## ordered Rb₁.₅KLi₀.₅Bi (No. 166)
DD-RSH-CAM results
calculated E_g (direct): 1.004 eV